Computed values

crystal & system & theory & remark & net Bader charge of the reacting O atom at the TS [e] & net Bader charge of the reacting Ru atom at the TS [e] & net Bader charge of the reacting C atom at the TS [e] \\
\hline
amorphous SiO₂ surface with an OH density of 4.1 nm⁻² & reaction Ru(chd)(CO)3 → Ru(chd)(CO)2* + CO (Ru(chd)(CO)3 = tricarbonyl(1,3-cyclohexadiene)ruthenium) at a full inhibitor layer of (dimethylamino)trimethylsilane (bound by SiMe3(NMe2) + H* → SiC3H9* + C2H7N; 2.8 per nm²), less one molecule per cell,, supercell area of 1.45 nm² & r²SCAN+rVV10 & one patch of a glass that a learned potential made; the slab has a lower form & -1.67 & 0.79 & 1.17 \\